[G0W0 with spin-orbit coupling] Zn2BeTe3 (Cmc21): calculated band-gap energy = 2.78 eV
[r²SCAN] Li2TiN2 (P-3m1): calculated band-gap energy = 1.19 eV
[DD-RSH-CAM with spin-orbit coupling] Ru2ZrSi (Fm-3m): calculated band-gap energy = 0.68 eV
[HSE] Ti2GeSeS4 (P21/m): calculated band-gap energy = 0.33 eV
[r²SCAN] Ti2Ga5Ge (Cmmm): calculated band-gap energy = 0.00 eV
[HSE] TiGe2O6 (P42/mnm): calculated band-gap energy = 3.28 eV
[HSE] Cs3LiGe4O10 (P-421m): calculated band-gap energy = 4.65 eV
[r²SCAN] CaCoPt4AuSn (Pmmn): calculated band-gap energy = 0.00 eV
[r²SCAN] MgZr4C2N3 (Immm): calculated band-gap energy = 0.00 eV
[r²SCAN] Rh7Au5Be10 (Amm2): calculated band-gap energy = 0.00 eV
[HSE] Ta2MoC3 (I4/mmm): calculated band-gap energy = 0.00 eV
[r²SCAN] silver antimonate (C2/m): calculated band-gap energy = 0.63 eV; vs experiment: AgSbO3 (phase not stated): band gap 2.58 eV